natrotantite (Na2Ta4O11), F_O center, site 36f at 0.03 0.28 0.53 by r2SCAN with HSE06 band edges (remark: further charges may be stable) → number of singly occupied orbitals in the +1 charge state 0.00, number of singly occupied orbitals in the 0 charge state 1
Ca2Ta2O7 (space group No. 12), V_Ca center by r2SCAN with HSE06 band edges → number of singly occupied orbitals in the +3 charge state 1, number of singly occupied orbitals in the +1 charge state 1, number of singly occupied orbitals in the 0 charge state 0.00, number of singly occupied orbitals in the -1 charge state 1, number of singly occupied orbitals in the -2 charge state 0.00
open-framework Si (Si24), Si_i center by r2SCAN with HSE06 band edges → number of singly occupied orbitals in the +1 charge state 1, number of singly occupied orbitals in the 0 charge state 0.00, number of singly occupied orbitals in the -1 charge state 1
Mg4TiN4 (space group No. 2), Mg_Ti center by r2SCAN with HSE06 band edges (remark: further charges may be stable) → number of singly occupied orbitals in the 0 charge state 0.00, number of singly occupied orbitals in the -1 charge state 1, number of singly occupied orbitals in the -2 charge state 0.00